- Ga<sub>4</sub>Ti<sub>4</sub>Ta<sub>3</sub>NbO<sub>24</sub> (space group Pm), (110) facet: r²SCAN+rVV10 E<sub>surf</sub> 1.4 J/m2